hydroxylated α-cristobalite SiO2(101) (single silanols, 4.9 OH/nm²), band of the bend of OH bonded to Si (mixed with the Si-O stretch of OH bonded to Si; motion of the slab's own bonds; 5 modes per cell) at the reacting site after the step O-HfCl3* + Me2NNH2 → O-HfCl2(NHNMe2)* + HCl (earlier: HfCl4 binds at O-H and loses Cl as HCl), A_cell = 1.6 nm² by PBEsol (remark: not checked against measurements; the product may have lower forms; rough, from few k-points) -> infrared intensity per cell, sum of the two in-plane polarizations 540 km/mol
clean Si(001)-(2×1) surface, band of the Si-H stretch of SiH2 bonded to Ge and Si (one mode per cell) at the reacting site after the step Si2H6(g) → Si2H5* + H* (at the two atoms of one dimer (bare Si and bare Ge)), A_cell = 2.4 nm² by rev-vdW-DF2 (remark: not checked against measurements; the product may have lower forms) -> per-cell infrared absorption intensity for light polarized normal to the surface 5.4 km/mol